Compound; Space group; Method; Bulk modulus [GPa]
Al₂Sc₃YN₆; Pm; PET-MAD-S 1.6 (machine-learned potential); 142